At the r2SCAN ΔSCF level, an O atom (neighbours Ga at 1.81 Å (which has 4 O), In at 2.15 Å (6 O), In at 2.16 Å (4 O); 2.86 Å from the defect) at an O vacancy holding one H (charge -1; as H on metal; the missing O was bonded to 2 In, 1 Ga and 1 Zn; nearest metals Ga at 2.1 Å, In at 2.1 Å, Zn at 2.4 Å, In at 2.5 Å and In at 3.6 Å) in amorphous In-Ga-Zn oxide (In:Ga:Zn = 3:2:1) (remark: not checked against measurements; a learned potential made the glass; metals trap two of the electrons, and in HSE06 such forms are almost never as stable as charge +1; includes a lasting rearrangement of the glass; without the cell's charged background, about 0.2 eV higher per unit of positive charge) shows an EB(O 1s) − ⟨EB(O 1s, defect-free film)⟩ of -0.54 eV.

According to HSE06 ΔSCF on r2SCAN+rVV10 geometries, a C atom (bonded to 3 H and N; one of 2 alike) of intact adsorbed HNMe2 on amorphous Al2O3 with 7.2 F per nm² (coverage 0.90 per nm²) (remark: its lab check passed, but had no case like this; one small patch, and a learned potential made the glass; the surface is metastable, as it has a lower form) has an EB(C 1s) (adsorbate-free surface E_vac = 0, calibrated to one experimental line) of 292.50 eV.

At the LAK + Boltzmann transport with a constant mean free path level, Sn3Zr5S (P6_3/mcm) (r2SCAN structure) (remark: the same calculation in r2SCAN missed its lab check; so anisotropic that a polycrystal's value can lie far from the mean) shows a Hall carrier concentration nH at 295 K (from the magnitude of the mean RH) of 11.9 ×10²² cm⁻³ and a μH/λ at 295 K (mean free path λ in nm) of 0.172 cm² V⁻¹ s⁻¹.

At the ωB97X-D3(BJ) level, gaseous Hf(MeCp)2(OMe)⁺ (singlet, cation of: methoxobis(methylcyclopentadienyl)hafnium) shows a stockholder (Hirshfeld) charge on Hf of 0.76 e, a Hirshfeld charge on each methylcyclopentadienyl ligand of 0.18 e and a net Hirshfeld charge on the methoxide ligand of -0.13 e.

At the r²SCAN level, a junction of two fcc Rh(111) electrodes with 12.4 F atoms per nm² between them (listed from the bottom up, close-packed rows parallel, the two leads twinned) (remark: this method missed its lab check; an idealized interface; it has moments that may be an artifact) shows a work of separation at the weakest cut of 1.45 J/m².

At the ωB97M-V/SMD//B3LYP-D4 level, Cl2 + GeH2(SiH3)2 → SiH3Cl + GeH2Cl(SiH3) (in water) (undissociated molecules at 1 mol/L in pure water, no explicit solvent) (remark: checked against only a few measurements) shows a free-energy change ΔG from reactants to products at 25 °C of -328.9 kJ/mol and an Eel(products) − Eel(reactants) of -329.3 kJ/mol.

At the rev-vdW-DF2//r2SCAN+rVV10 level, the reaction pyridine → C5H4N* + H* (by C-H scission) on bare C54-TiSi2(001) slab (1.57 nm² cell) (remark: r2SCAN+rVV10 missed its lab check on barriers; other bonds change too; the slab has a lower form) shows an Ea from the adsorbed state of 0.54 eV and a transition-state energy referenced to the reactants at infinite separation of -0.92 eV.

At the transition-state theory on rev-vdW-DF2//r2SCAN+rVV10 level, RuO4 adsorbed on a full inhibitor layer of trimethylamine (bound by NMe3 → C3H8N* + ½ H2; 3.2 per nm²) on bare Ru(0001) (1.57 nm² cell, gas at 10 Pa) (remark: not checked against measurements; with estimated vibrations) shows a lg θeq for molecular adsorption at 250 °C, with no reactions considered of 0.0.

According to GGA-PBEsol, the band of the antisymmetric Mo-Cl stretch of Cl bonded to Mo (one mode per cell) at the reacting site after the step O-MoCl4* + H2O + H2O → O-MoCl3(OH)* + HCl + H2O (earlier: MoCl5 binds at O-H and loses Cl as HCl) on Q³ α-cristobalite SiO2(101) surface (4.9 SiOH nm⁻²) (1.6 nm² cell) (remark: the product may have lower forms) has an average interatomic distance in the bonds that stretch of 2.293 Å.

According to GGA-PBEsol, the band of the skeletal bend at NH bonded to C and two Cu (mixed with the bend of NH bonded to C and two Cu; one mode per cell) at the reacting site after the step aniline → NHPh* + H* (aniline dissociates at a bond to H) on bare (111)-oriented Cu (0.9 nm² cell) (remark: such values missed their lab check in r2SCAN+rVV10; the product may have lower forms) has a harmonic frequency of 462 cm-1.

At the ωB97M-V//ωB97X-D3(BJ) level, the gas-phase dissociation MoCp(allyl)(CO)2 → Mo(allyl)(CO)2 + Cp (remark: not checked against measurements; a ground state's spin is unsure) shows a bond dissociation energy D_0 of 4.86 eV.

At the rev-vdW-DF2 level, the surface reaction SiCl3N(C(CH3)(NCH(CH3)2))(CH(CH3)2)(ads) → iPr-amd(ads) + SiCl3(ads) on NiSi2(111) with Si termination (iPr-amd: N,N'-diisopropylacetamidinate) (remark: not checked against measurements; a lower, chelated state may have been missed) shows a surface reaction energy ΔE, each adsorbate in its own cell of -1.31 eV.

At the CCSD(T)//ωB97X-D3(BJ) level, gaseous SiClBrI (name: bromochloroiodosilyl radical) shows an ionization energy (adiabatic) of 7.50 eV.

At the HSE level, tungsten atom replacing molybdenum next to a missing selenium atom in a free-standing 2H-MoSe2 monolayer (remark: a lower bound, as the guest's own compounds aren't counted; not checked against measurements) shows a ΔEf, neutral charge state, Mo-rich, W supplied by bcc W of 2.05 eV and a ΔEf, neutral charge state, Se-rich, W supplied by bcc W of 0.89 eV.

According to HSE, Bi on S's site in free-standing monolayer 2H-MoS2 (remark: not checked against measurements) has a neutral-defect formation energy with μ_Bi from solid Bi and μ_S from α-S of 2.59 eV.

At the PBE0-D3(BJ)//ωB97X-D3(BJ) level, the fragmentation of CO into carbon and oxygen atoms in the vapor phase (remark: not checked against measurements) shows a bond dissociation energy D_0 of 10.92 eV.